According to ωB97M-V/C-PCM//B3LYP-D4, the aqueous cleavage of the Si-O bond of Si(CH=CH2)(OH)2-OSiH3 (a cluster model of a low-k film or a silane's monolayer) by water (helped by H3PO4) (extra explicit waters: 3, etchant: 1 M, mechanism: associative) (remark: this method missed its lab check; the change with temperature is unreliable) has a log10 of the Eyring rate constant per bond (s⁻¹) at 80 °C and 1 M etchant of -3.3 and a log10 of the Eyring rate constant per bond (s⁻¹) at 160 °C and 1 M etchant of -2.6. According to r²SCAN+rVV10//rev-vdW-DF2, cyclo[CH(O)CHCHCHCHCH] adsorbed on Ir(211) (remark: the same calculation in rev-vdW-DF2 missed its lab check) has a formation energy referenced to gas-phase H<sub>2</sub>O, CH<sub>4</sub> and H<sub>2</sub> of 5.08 eV. At the r²SCAN-D4//ωB97X-D3(BJ) level, the gas-phase dissociative ionization e⁻ + GaHEt → GaH + C2H5⁺ + 2 e⁻ (remark: not checked against measurements) shows a thermochemical onset at 0 K of 9.58 eV. According to transition-state theory on ωB97M(2)//PBE0-D3(BJ), the gas-phase reaction TiCl4 + H2O → TiCl3(OH) + HCl (remark: not checked against measurements; the barrier from the reactants' complex may be much higher) has a log10 of the effective first-order rate constant in s⁻¹ for 100 Pa of coreactant at 200 °C of -1.9, a log10 of the effective first-order rate constant in s⁻¹ for 100 Pa of coreactant at 300 °C of -1.0 and a log10 of the effective first-order rate constant in s⁻¹ for 100 Pa of coreactant at 400 °C of -0.3. According to ωB97M-V//ωB97X-D3(BJ), gaseous W(SiH2Br)Br4 has a ground-state multiplicity of 2. According to optB88-vdW//rev-vdW-DF2, CH<sub>3</sub>/RhSi(011) adlayer system with Si termination (MnP-type, b < a < c) (lateral cell area: 1.58 nm²) (remark: not checked against measurements; the surface itself rearranges; at best metastable in rev-vdW-DF2; a forced packing, past saturation) has an average adsorption energy per adsorbate at a coverage of 12.6 nm⁻² (negative if bound) of -1.39 eV. According to rev-vdW-DF2, the reaction SiHCl2* → SiCl2* + H* on Cu(111) (remark: not checked against measurements) has a reaction energy with each species adsorbed separately of -0.04 eV. According to r²SCAN on r²SCAN+rVV10 geometries, a freestanding (001)-oriented monoclinic ZrO<sub>2</sub> (P21/c) thin film with a thickness of 5 cation layers (bare surfaces) (remark: not checked against measurements) has a surface energy per unit area (mean of both faces) of 1.57 J/m2, a relative energy with the bulk monoclinic (P21/c) phase set to zero of 526.9 meV per cation and an unsigned vacuum potential jump ΔV<sub>vac</sub> between opposite faces of 0.02 eV. At the ωB97X-D3(BJ) level, gaseous Sn(SH)2⁺ (doublet, cation of: bis(sulfanyl)tin) shows a ZPE of 0.504 eV, a minimum harmonic frequency ω<sub>min</sub> of 93 cm⁻¹ and a maximum harmonic wavenumber ν̃_max of 2725 cm⁻¹. According to r²SCAN+rVV10, a free-standing (011) film of 12 cation layers cut from non-polar orthorhombic (Pbcn) HfO2 (indexed on a 4.9 × 5.7 × 5.2 Å cell, bare) (remark: not checked against measurements) has an effective CN in cation plane 1, numbered from the surface inward and averaged over both faces of 4.5, an effective CN in cation plane 2, numbered from the surface inward and averaged over both faces of 5.6, an effective CN in cation plane 3, numbered from the surface inward and averaged over both faces of 5.9, an effective CN in cation plane 4, numbered from the surface inward and averaged over both faces of 5.8, an effective CN in cation plane 5, numbered from the surface inward and averaged over both faces of 5.9 and an effective CN in cation plane 6, numbered from the surface inward and averaged over both faces of 5.9. According to ωB97M-V//ωB97X-D3(BJ), the dissociative (e,2e) ionization of gas-phase PtCl(CO)<sub>2</sub> to CO⁺ and neutral PtCl(CO) (remark: not checked against measurements) has a thermochemical onset at 0 K of 15.01 eV. At the r²SCAN level, an O atom (bonded to 1 Ga and 3 Zn; 3.47 Å from the defect) at interstitial H (charge +1; as a hydroxyl; nearest metals Ga at 2.4 Å, Zn at 2.5 Å, Zn at 2.8 Å, Zn at 2.9 Å and Zn at 2.9 Å) in amorphous multicomponent oxide with In, Ga and Zn cations in a mole ratio of 1:3:2 (remark: not checked against measurements; a learned potential made the glass; without the cell's charged background, about 0.2 eV higher per unit of positive charge; with the core hole its sign may differ) shows an O 1s binding energy shift in the initial-state approximation, relative to the O mean in the pristine film of 0.10 eV and an O 1s binding energy shift without final-state effects, relative to the same atom in the absence of the defect of 0.04 eV. At the r²SCAN+rVV10 level, the reaction N-H* + AsH3 → N-AsH2* + H2 on amorphous Si<sub>3</sub>N<sub>4</sub> film surface with NH<sub>2</sub> and NH site densities of 4.3 and 4.3 nm⁻², respectively (slab cell with a surface area of 1.16 nm²) (remark: one patch of a glass that a learned potential made; the saddle covers only part of the step; the slab has a lower form) shows a H-H separation at the saddle point (bond formed in the reaction) of 2.03 Å, a d<sub>TS</sub>(As–N) of the bond formed in the reaction of 2.07 Å, a N–H separation at the saddle point for the bond that breaks of 1.02 Å, an As–H separation at the saddle point for the bond that breaks of 1.79 Å and a lower bound on the magnitude of the imaginary vibrational frequency at the transition state of 234 cm⁻¹. At the ωB97M-V/SMD//B3LYP-D4 level, the third intermediate in the aqueous cleavage of the Si-N bond of Si(NH2)3-N(SiH3)2 (a cluster model of silicon nitride) by water (helped by HF) (3 further explicit waters, etchant at 1 mol/L, associative path; at this point: adduct) shows a Wiberg bond index of the Si–N bond to the leaving group of 0.65, a central Si atomic charge (IAO) of 1.73 e, an IAO charge on the leaving N of -1.35 e and a Si-O Wiberg bond order (new bond) of 0.76. At the r²SCAN + T-matrix and Boltzmann transport level, interstitial F in cubic BAs [F-43m] (charge +1, no free-carrier scattering, 1e20 defects/cm³) (remark: this method missed its lab check on dopants that give free carriers; rough, as an atom is too loosely held to be harmonic; its structure depends on the supercell's size) shows a mean defect-induced phonon scattering rate at 1.5 THz of 0.12 ns⁻¹, a mean defect-induced phonon scattering rate at 2 THz of 0.43 ns⁻¹, a mean defect-induced phonon scattering rate at 3 THz of 6.2 ns⁻¹, a mean defect-induced phonon scattering rate at 4 THz of 55 ns⁻¹, a mean defect-induced phonon scattering rate at 6 THz of 49 ns⁻¹ and a mean defect-induced phonon scattering rate at 8 THz of 41 ns⁻¹. According to LDA, vacancy-compensated Al-doped Pca2₁ HfO<sub>2</sub>, Al on 6.25% of cation sites and vacancies on 1.56% of O sites ((001) growth plane, +1% biaxial strain, disorder represented by a single quasi-random Hf<sub>30</sub>Al<sub>2</sub>O<sub>63</sub> supercell) (remark: not checked against measurements) has a ⟨ε^S⟩, static relative permittivity of 24.0, a static dielectric constant perpendicular to the film plane at constant strain of 26.8, a ⟨ε<sub>∞</sub>⟩ of 5.04, an ε<sub>11</sub>^S (static, a = long axis) of 20.1, a static relative permittivity ε<sub>r</sub> along the b axis at constant strain of 25.0 and a static dielectric constant along the polar c axis at fixed strain of 26.8. According to r²SCAN+rVV10, the reaction Si2Cl6(g) → Si2Cl5* + Cl* (dissociative adsorption) at two bonded surface atoms (bare Si and bare Si) on Si(110) slab with the remaining surface sites capped by H atoms (lateral cell size 1.25 nm²) has a ZPE correction to the activation energy relative to the adsorbed state of 0.01 eV, a zero-point energy of the transition state relative to that of the isolated reactants of 0.01 eV, a ZPE contribution to the adsorption energy of the intact reactant of 0.01 eV and a zero-point correction to the reaction energy (from the separated reactants to the product) of 0.04 eV. According to optB88-vdW//rev-vdW-DF2, the reaction CHNH2* → CNH2* + H* on Al/Ni-terminated NiAl(110) (remark: not checked against measurements) has a reaction energy with each species adsorbed separately of 0.27 eV. According to r²SCAN on r²SCAN+rVV10 geometries, a T-phase (P42/nmc) Hf<sub>0.5</sub>Zr<sub>0.5</sub>O<sub>2</sub> (100) film with 4 layers of metal ions and vacuum on both sides (indexed with a = 3.6 Å, b = 3.6 Å, c = 5.2 Å, alternating Hf/Zr layers, no adsorbates) (remark: not checked against measurements) has an energy of the parent bulk crystal relative to the bulk monoclinic (P21/c) phase of 113.7 meV per cation. According to scalar-relativistic CCSD(T), the isolated neutral Rb–Re diatomic system (lowest state identified, atoms colliding head-on, vs. initial relative kinetic energy) (remark: not checked against measurements) has a distance of closest approach r<sub>0</sub> at E = 300 eV of 0.942 Å and a distance of closest approach r<sub>0</sub> at E = 1000 eV of 0.694 Å. At the ωB97M-V/SMD//B3LYP-D4 with no outer waters level, the addition of neutral C<sub>2</sub>H<sub>2</sub>O<sub>4</sub> to [WO(C<sub>2</sub>O<sub>4</sub>)(OH)<sub>2</sub>(H<sub>2</sub>O)] yielding [WO<sub>2</sub>(C<sub>2</sub>HO<sub>4</sub>)(C<sub>2</sub>H<sub>2</sub>O<sub>4</sub>)(OH)(H<sub>2</sub>O)] in aqueous medium (ligand, in any protonation state: oxalate) (remark: not checked against measurements, and ωB97M-V/SMD's mean absolute error on binding constants is 8.1 log units) shows a log10(K<sub>eq</sub>) at T = 25 °C of -7.3 and a Δ<sub>r</sub>G⦵(25 °C) of 41.7 kJ mol⁻¹. At the harmonic transition-state theory on rev-vdW-DF2 level, the reaction Mo(CH3NCH2)(N(CH3)2)* → Mo(N(CH3)2)* + CH3NCH2* on Mo(111) (remark: this method missed its lab check on barriers) shows a log10 of the forward rate coefficient in s⁻¹ at 200 °C of 6.5, a log10 of the forward rate coefficient in s⁻¹ at 300 °C of 7.7, a log10 of the forward rate coefficient in s⁻¹ at 400 °C of 8.6 and a log10 of the reverse rate constant in s⁻¹ at 300 °C, per site at unit coverages of 7.1. At the DLPNO-CCSD(T)/CBS//B3LYP-D4 plus ωB97M-V/SMD solvation level, the cleavage of the Si–H bond in Si(SiH<sub>3</sub>)(OH)<sub>2</sub>-H (Si cluster model) by aqueous OH⁻ (extra explicit waters: 3, etchant: 1 M, mechanism: associative) (remark: this method missed its lab check) shows a ΔG‡ at 25 °C (maximum rise in G from the reactants or any prior minimum) of 47.4 kJ mol⁻¹ and a log10 of the Eyring rate constant per bond (s⁻¹) at 25 °C and 1 M etchant of 4.5. At the detailed balance with unit sticking on RPBE//rev-vdW-DF2 level, SiI2 adsorbed on Si-terminated TaSi2(10-12) (remark: the same calculation in rev-vdW-DF2 missed its lab check on binding energies; some starts fell apart, so it may be short-lived) shows a log10 of the rate constant for desorption in s⁻¹ at 200 °C of 3.8, a log10 of the rate constant for desorption in s⁻¹ at 300 °C of 6.1 and a log10 of the rate constant for desorption in s⁻¹ at 400 °C of 7.7.